First-principles data

formula & space group & system & functional & remark & result \\
\hline
4H-carborundum & P6$_3$mc, no. 186 & ($\mathrm{C_{i}}$ + $\mathrm{N_{i}}$) complex, 4H polytype, charge +1, Cs symmetry, local vibrational mode: the highest of 5 & DFT-r2SCAN & - & share of the mode's kinetic energy (on the defect's C) 0.61; share of the mode's kinetic energy (on a C 1.34 Å from the defect's C) 0.29; share of the mode's kinetic energy (on a C 1.42 Å from the defect's C) 0.09; angle of the motion from the c axis (for the defect's C) 33 degrees \\
Mo(110) surface with a 1/2 ML (2×1) oxygen overlayer in threefold sites & - & Hf atom (bonded to 12 C) of intact adsorbed HfCp2Me2, surface concentration Γ = 0.89 nm⁻² & r²SCAN+rVV10 & at best metastable, as a reacted form is lower & shortest bond length Hf-C 2.24 Å; longest bond length Hf-C 2.52 Å; height above the adsorbate-free surface's top heavy atom 3.3 Å \\
F-decorated O vacancy near the interface of amorphous Al$_2$O$_3$ on amorphous SiO$_2$ & - & 1.2 Å from interface 1 on the amorphous Al$_2$O$_3$ side & HISS & one site in one model; shallow levels aren't counted & stable charge across the gap of amorphous Al2O3 1 e \\
the gas-phase reaction SeBr2 + H2O → SeBr(OH) + HBr & - & - & r²SCAN-D4//PBE0-D3(BJ) & not checked against measurements; the barrier from the reactants' complex may be much higher & activation enthalpy at 298 K (one step, from separated reactants) 73.2 kJ/mol \\